First-principles data

## ordered Ga0.875Al0.125Se (#156)
DD-RSH-CAM results
calculated widest gap near the Fermi level: 2.139 eV
calculated gap between filled and empty levels: 2.139 eV

## TaW3S3Se5 (#8), neutral V_Se center (site 1 of 5), 24-atom simulation cell, with respect to the elemental phases
PET-OMat-S (machine-learned potential) results
remark: doubtful: it includes the strain energy of another functional's geometry
defect formation energy: 3.06 eV

## NaSr2LaS4 (#10), neutral La_Sr center (site 2 of 2), 32-atom simulation cell, with respect to the elemental phases
r2SCAN results
defect formation energy: -0.06 eV

## ScRhCoSi2 (I-4m2)
r²SCAN-L results
remark: doubtful: it includes the strain energy of another functional's geometry
energy of formation: -0.81 eV/atom

## In3Ga2AlN6 (R3), Cd substituting for Ga (site 1 of 2), 1 in 4
PBEsol results
remark: doubtful
net spin moment of the cell: 0.243 μB
largest spin moment on one atom: 0.034 μB

## FeCuO3 (#148), neutral Fe_i center, 40 atoms per supercell
r²SCAN+rVV10 results
remark: not the ground state
net spin moment of the cell: 26 μB
largest spin moment on one atom: 3.798 μB

## HfS3 (hafnium trisulfide) (#11), Sc_Hf center, 1 out of 8
SCAN results
remark: doubtful: it includes the strain energy of another functional's geometry
substitution energy: 0.84 eV

## Mg2GeSi2O8 (#12), neutral V_Mg center, 26 atoms per supercell
r2SCAN results
net spin moment of the cell: 2 μB
largest spin moment on one atom: 0.734 μB